{"compound": "α-cristobalite SiO2(101) with 4.9 single silanols per nm²", "system": "loss peak (mostly the scissor of OH2 bonded to La) in the infrared difference spectrum (after less before, reacting groups only, field normal to the surface, 20 cm-1 line width) of the step La-O-H* + HfCl4 → La-O-HfCl3* + HCl (earlier: LaCp3 binds at O-H and loses Cp as CpH, then H2O replaces the grafted group's Cp with OH, releasing CpH (twice)), 1.6 nm² cell", "method": "r²SCAN+rVV10", "remark": "such values missed their lab check in r2SCAN+rVV10; other bonds also changed, which the equation doesn't show; the product may have lower forms", "harmonic frequency [cm⁻¹]": 1644}